Simulation summary

formula, system, method, remark, "log10 of the rate of crossing the barrier in s⁻¹ (from the gas at 1 Torr, per free site, 400 °C)", "log10 of the rate of crossing the barrier in s⁻¹ (from the gas at 1 Torr, per free site, 600 °C)", "log10 of the rate of crossing the barrier in s⁻¹ (from the gas at 1 Torr, per free site, 800 °C)", "log10 of the rate of crossing the barrier in s⁻¹ (from the gas at 1 Torr, per free site, 1000 °C)"
otherwise H-covered Si(111), "reaction SiH3CH3(g) → SiH2CH3* + H* (dissociative adsorption) at two neighbouring top atoms (bare Si and bare Si), 1.15 nm² cell", transition-state theory on RPBE//r²SCAN+rVV10, r2SCAN+rVV10 missed its lab check on barriers, 0.2, 0.6, 1.0, 1.2